Calculated properties

monoclinic Ga2O3, Li_Ga–V_O complex, charge -1, spin 1/2, on the O site with 3 Ga at a mean 1.91 Å and the Ga site with 6 O at a mean 2.00 Å, about C1 symmetry, nucleus: O with 3 Ga at 1.84 to 1.94 Å, 1.86 Å from the atom with the most spin by HSE06 (remark: this charge is never the stable one) => ¹⁷O Fermi contact term -57.3 MHz, ¹⁷O anisotropic HFCC A_aniso (A∥ = A_iso + 2A_aniso) -11.8 MHz, ¹⁷O quadrupolar coupling constant CQ 6.67 MHz, nuclear quadrupole coupling asymmetry η 0.11, spin density integrated over the atom's Voronoi cell 0.071 electrons, local s-channel spin population (PAW-sphere projection) 0.007 electrons
wurtzite AlN in P63mc, No. 186, Si_Al–V_N complex, charge +1, spin 1/2, about Cs symmetry, nucleus: Si with 3 N at 1.79 to 1.80 Å, part of the defect and with the most spin by PBEsol on HSE06 geometries (remark: the isotropic part lacks core polarization) => ²⁹Si isotropic hyperfine coupling constant -624 MHz, anisotropic HF interaction constant b for ²⁹Si (defined by A∥ = a + 2b) -35.3 MHz
a parallel bilayer of CdI2-type CaBr2 in AbC AbC stacking, sites lettered from the bottom, anions in capitals by HSE06 on r2SCAN+rVV10 geometries (remark: not checked against measurements) => valence band edge position EV relative to E_vac above the slab (at 0.22 of the path from Γ to M) -8.273 eV, layer-resolved VBM weight (layer 1, numbered bottom to top) 50 %, layer-resolved VBM weight (layer 2, numbered bottom to top) 50 %, energy of the conduction band bottom at M with the top-side vacuum level set to zero -2.161 eV, contribution of layer 1 from the bottom to the conduction band minimum 50 %, contribution of layer 2 from the bottom to the conduction band minimum 50 %
ordered Hf0.5Zr0.5O2 in Pc, No. 7, C_O–Sc_Hf complex, polar orthorhombic phase, Hf and Zr in alternate (001) planes, charge +2, spin 1/2, on the O site with 1 Hf and 2 Zr at a mean 2.11 Å, about C1 symmetry, nucleus: Hf with 7 O at 2.02 to 2.30 Å and 1 C at 2.66 Å, 2.66 Å from the atom with the most spin by HSE06 (remark: the isotropic part lacks core polarization) => smallest-magnitude principal value of the ¹⁷⁷Hf hyperfine tensor 6.53 MHz, intermediate-magnitude principal value of the ¹⁷⁷Hf hyperfine tensor 7.12 MHz, hafnium-177 hyperfine interaction tensor eigenvalue farthest from zero 7.98 MHz
reaction Co(iPr-amd)2(g) + 2 SiH3CH3(g) → CoSi2(s) + 2 CH3CH(CH3)NCCH2(g) + 2 CH3CN(g) + 2 C2H4(g) + 7 H2(g), iPr-amd: N,N'-diisopropylacetamidinate by rev-vdW-DF2 (remark: this method missed its lab check, putting depositions too far uphill) => reaction energy without zero-point or thermal corrections 6.29 eV, reaction Gibbs energy at 200 °C with all gaseous species at partial pressures of 1 bar -1.85 eV, reaction Gibbs energy at 300 °C with all gaseous species at partial pressures of 1 bar -3.26 eV, reaction Gibbs energy at 400 °C with all gaseous species at partial pressures of 1 bar -4.68 eV
trimethylsilylated α-cristobalite SiO2(101) (2.4 OSiMe3/nm², 2.4 OH/nm²), band of the symmetric C-H stretch of CH3 bonded to Si (2 modes per cell) at the reacting site before the step O-H* + SiMe3(NMe2) → O-SiMe3* + HNMe2, 1.6 nm² cell by r2SCAN+rVV10 (remark: not checked against measurements; one of several forms of this termination) => IR intensity per cell with the field normal to the surface 1.2 km/mol
clean monoclinic HfO2(-111) surface, F atom (bonded to Cl, and to Hf of the surface; F-Cl 1.85 Å, F-surface Hf 2.29 Å) of intact adsorbed ClF3, coverage 0.76 per nm² by r2SCAN ΔSCF on r2SCAN+rVV10 geometries (remark: its lab check passed, but had no case like this; at best metastable, as a reacted form is lower; less sure, as electrons probably drifted into a level that the hole pulls down) => BE(F 1s) relative to E_vac of the surface prior to adsorption (single-line experimental calibration) 690.32 eV
m-ZrO2, point defect Ti_Zr, charge -1, spin 1/2, about C1 symmetry, nucleus: Zr with 7 O at 2.06 to 2.29 Å, 3.43 Å from the atom with the most spin by DD-PBE0 on HSE06 geometries (remark: hardly checked against measurements for such a metal; the isotropic part is numerically unsure by about 3 MHz; the isotropic part lacks core polarization) => ⁹¹Zr Fermi contact term A_iso -4.39 MHz
zinc blende GaP, point defect Ru_Ga, charge -1, spin 1, about C3v symmetry, nucleus: Ga with 4 P at 2.37 to 2.38 Å, 3.73 Å from the atom with the most spin, mean of 3 alike by HSE06 (remark: the ground state is unsure; the isotropic part lacks core polarization) => smallest-magnitude principal value of the ⁶⁹Ga hyperfine tensor -12.9 MHz, gallium-69 hyperfine parameter along the principal axis of second-strongest coupling -13.4 MHz, gallium-69 hyperfine parameter along the principal axis of strongest coupling -15.6 MHz
homogeneous gas reaction in which RhCl3 and GeH4 swap ligands to yield RhHCl2 and GeH3Cl by ωB97X-D3(BJ) (remark: a ground state's spin is unsure) => entropy of activation at 298 K and 1 bar relative to the separated reactants on the triplet path -130.7 J/(mol K), ΔZPVE from separated reactants to the transition state on the triplet PES 5.5 kJ mol⁻¹
zircon-type HfSiO4, point defect Ni_Hf, charge -2, spin 1, about C2v symmetry, nucleus: Si with 4 O at 1.61 to 1.64 Å, 3.71 Å from the atom with the most spin, mean of 2 alike by r2SCAN on HSE06 geometries (remark: the isotropic part lacks core polarization) => ²⁹Si isotropic hyperfine coupling constant -1.78 MHz, anisotropic HF interaction constant b for ²⁹Si (defined by A∥ = a + 2b) -0.46 MHz
the aqueous cleavage of the Si-Ge bond of SiF3-Ge(SiH3)3 (a cluster model of SiGe) by HF, 3 further explicit waters, etchant at 1 mol/L, associative path by ωB97M-V/SMD//B3LYP-D4 (remark: this method missed its lab check) => product complex (PC) electronic energy relative to infinitely separated reactants -121.8 kJ mol⁻¹